Compound; Functional; r(Re–F) of the reacting bond in the first reactant [angstrom]; Mayer bond index for the Re-F bond that reacts in the first reactant; Hirshfeld charge of Re in the first reactant [e]; Bond distance d(H–O) (reactant 2, reacting bond) [angstrom]; MBO of the reacting H–O bond in reactant 2
ReF6 + HCOOH → Re(HCOO)F5 + HF (gas-phase protonolysis); ωB97X-D3(BJ); 1.82; 1.07; 0.92; 0.97; 0.95